Calculated properties

Formula & Symmetry & Theory & Result \\
\hline
Cs2BaPa2O7 & I4/mmm & DFT-r2SCAN & 5p orbital population per Cs atom (occupied states) 5.9; DOS-weighted average of E − E_VBM over occupied Cs 5p states -7.41 eV; 5p orbital population per Ba atom (occupied states) 5.9; DOS-weighted average of E − E_VBM over occupied Ba 5p states -11.33 eV; 6d orbital population per Pa atom (occupied states) 1.7; DOS-weighted average of E − E_VBM over occupied Pa 6d states -2.93 eV \\
LiBaB9O15 & R3c & DFT-r2SCAN & 5p orbital population per Ba atom (occupied states) 6.0; DOS-weighted average of E − E_VBM over occupied Ba 5p states -9.92 eV; 2p orbital population per B atom (occupied states) 1.1; DOS-weighted average of E − E_VBM over occupied B 2p states -4.79 eV; 2p orbital population per O atom (occupied states) 4.9; DOS-weighted average of E − E_VBM over occupied O 2p states -2.92 eV \\
Sc4CuGa & Cm & DFT-r2SCAN & 4p orbital population per Ga atom (occupied states) 2.8; E_F-referenced center of mass of the occupied Ga 4p partial DOS -2.08 eV \\
NaTlCeF6 & P-31c & DFT-r2SCAN & 6s orbital population per Tl atom (occupied states) 1.9; DOS-weighted average of E − E_VBM over occupied Tl 6s states -1.28 eV; 6p orbital population per Tl atom (occupied states) 0.3; DOS-weighted average of E − E_VBM over occupied Tl 6p states -2.72 eV; 5d orbital population per Ce atom (occupied states) 1.2; DOS-weighted average of E − E_VBM over occupied Ce 5d states -3.16 eV \\
CeSc3Ru3 & R3m & DFT-r2SCAN & 5d orbital population per Ce atom (occupied states) 2.9; E_F-referenced center of mass of the occupied Ce 5d partial DOS -2.77 eV; 4f orbital population per Ce atom (occupied states) 1.1; E_F-referenced center of mass of the occupied Ce 4f partial DOS -1.65 eV; 3d orbital population per Sc atom (occupied states) 1.7; E_F-referenced center of mass of the occupied Sc 3d partial DOS -2.03 eV \\
CoP4O11 & P21/c & r²SCAN+U & 3d orbital population per Co atom (occupied states) 7.1; DOS-weighted average of E − E_VBM over occupied Co 3d states -2.16 eV; 3p orbital population per P atom (occupied states) 1.1; DOS-weighted average of E − E_VBM over occupied P 3p states -7.14 eV; 2p orbital population per O atom (occupied states) 4.9; DOS-weighted average of E − E_VBM over occupied O 2p states -4.48 eV \\
CsTlBeF4 & P21/m & DFT-r2SCAN & 2p orbital population per F atom (occupied states) 5.7; DOS-weighted average of E − E_VBM over occupied F 2p states -2.67 eV \\
Y3Zn3Si & Imm2 & DFT-r2SCAN & 4d orbital population per Y atom (occupied states) 2.3; E_F-referenced center of mass of the occupied Y 4d partial DOS -1.65 eV; 3d orbital population per Zn atom (occupied states) 9.9; E_F-referenced center of mass of the occupied Zn 3d partial DOS -7.32 eV; 3p orbital population per Si atom (occupied states) 3.6; E_F-referenced center of mass of the occupied Si 3p partial DOS -2.61 eV \\
CrFe4Rh5 & P4/mmm & DFT-r2SCAN & 3d orbital population per Cr atom (occupied states) 4.9; E_F-referenced center of mass of the occupied Cr 3d partial DOS -2.02 eV; 3d orbital population per Fe atom (occupied states) 6.4; E_F-referenced center of mass of the occupied Fe 3d partial DOS -4.13 eV; 4d orbital population per Rh atom (occupied states) 8.4; E_F-referenced center of mass of the occupied Rh 4d partial DOS -3.26 eV \\
La2IrGa & P21/m & DFT-r2SCAN & 5d orbital population per La atom (occupied states) 2.1; E_F-referenced center of mass of the occupied La 5d partial DOS -2.06 eV; 4f orbital population per La atom (occupied states) 0.2; E_F-referenced center of mass of the occupied La 4f partial DOS -1.74 eV; 5d orbital population per Ir atom (occupied states) 8.0; E_F-referenced center of mass of the occupied Ir 5d partial DOS -2.58 eV \\
La2Pt4Al3Ge & P-4m2 & DFT-r2SCAN & 5d orbital population per La atom (occupied states) 2.1; E_F-referenced center of mass of the occupied La 5d partial DOS -2.74 eV; 4f orbital population per La atom (occupied states) 0.2; E_F-referenced center of mass of the occupied La 4f partial DOS -2.14 eV; 5d orbital population per Pt atom (occupied states) 9.0; E_F-referenced center of mass of the occupied Pt 5d partial DOS -3.82 eV \\
Na2Er2B2TeO10 & P21/c & DFT-r2SCAN & 5p orbital population per Te atom (occupied states) 1.3; DOS-weighted average of E − E_VBM over occupied Te 5p states -5.46 eV; 2p orbital population per O atom (occupied states) 5.0; DOS-weighted average of E − E_VBM over occupied O 2p states -2.30 eV \\